r2SCAN run on substitutional Ru on Al sites at the (101)[010] symmetric tilt grain boundary of θ-phase CuAl2, substituting for Al 1.6 Å from the boundary plane, one solute atom per 0.92 nm² (remark: not checked against measurements; a lower structure of the clean boundary exists) finished: segregation energy from a substitutional site in bulk CuAl2 (negative if bound) = -0.36 eV